DFT results

crystal & case & functional & remark & infrared intensity (per cell, field normal to the surface) [km/mol] \\
\hline
SiO₂(101) (α-cristobalite, 4.9 single silanols/nm²) & band of the Si-O stretch of OH bonded to Si (mixed with the bend of OH bonded to Si; motion of the slab's own bonds; the lower in wavenumber of 2 such; one mode per cell) at the reacting site before the step O-MoCl4* + H2O → O-MoCl3(OH)* + HCl (earlier: MoCl5 binds at O-H and loses Cl as HCl), 1.6 nm² surface cell & r2SCAN+rVV10 & not checked against measurements & 25 \\